{"formula": "La₂SbTe₃", "sg": "P4̄m2", "xc": "r2SCAN+rVV10", "V/N [Å3/atom]": 31.5}